At the PBEsol level, NiHfSi (F-43m) (at 4 GPa) (remark: without LO-TO splitting) shows a highest zone-center phonon of 322 cm-1.